Relaxed structures from a DFT study of gaseous HfCl4(NCMe); name: (acetonitrile)tetrachlorohafnium

They can include metastable forms and fragments. An ion may have rearranged or come apart. Learned potentials proposed many of the starting structures.

The anion of HfCl4(NCMe) (2 C, 4 Cl, 3 H, 1 Hf and 1 N atoms, charge -1, doublet), relaxed in ωB97X-D3(BJ):
11
pbc="F F F"
Hf 0.389 1.096 -1.061
Cl -0.356 -0.748 -2.471
Cl -1.042 2.557 -2.381
Cl 2.508 1.818 -1.89
Cl -0.144 2.473 0.879
C -0.606 -1.409 1.372
C 0.305 -0.579 0.542
N 1.474 -0.391 0.297
H -1.199 -0.75 2.01
H -0.042 -2.115 1.989
H -1.288 -1.952 0.714

The neutral form of HfCl3(NCMe) (2 C, 3 Cl, 3 H, 1 Hf and 1 N atoms, doublet), relaxed in ωB97X-D3(BJ):
10
pbc="F F F"
Hf 1.688 0.33 -0.344
Cl 2.402 -1.126 -2.018
Cl 0.826 2.293 -1.3
Cl 3.437 1.032 1.039
C -1.857 -0.345 0.315
C -0.377 -0.363 0.409
N 0.545 -0.813 1.069
H -2.158 -0.848 -0.605
H -2.302 -0.847 1.177
H -2.203 0.688 0.257

The cation of HfCl3(NCMe) (2 C, 3 Cl, 3 H, 1 Hf and 1 N atoms, charge +1, singlet), relaxed in ωB97X-D3(BJ):
10
pbc="F F F"
Hf 1.541 1.415 -1.162
Cl 2.053 0.309 -3.091
Cl 0.439 3.378 -1.535
Cl 3.335 1.649 0.229
C -1.547 -1.419 1.167
C -0.617 -0.562 0.466
N 0.121 0.118 -0.091
H -1.224 -2.457 1.058
H -1.558 -1.14 2.224
H -2.543 -1.29 0.736

The anion of HfCl3(NCMe) (2 C, 3 Cl, 3 H, 1 Hf and 1 N atoms, charge -1, singlet), relaxed in ωB97X-D3(BJ):
10
pbc="F F F"
Hf 1.596 0.275 -0.376
Cl 2.625 -1.245 -1.937
Cl 1.104 2.233 -1.764
Cl 3.057 1.233 1.291
C -1.846 -0.305 0.411
C -0.355 -0.256 0.244
N 0.495 -1.022 0.811
H -2.319 -0.482 -0.56
H -2.145 -1.093 1.113
H -2.212 0.663 0.767
